Crystal  Symmetry  Method  max. atomic moment [μB]  μ_0M [T]  Absolute value of the spin polarization at E_F [%]
SrMo₄O₁₂  Im3̄m, cubic  r2SCAN+U  0.10  0.03  5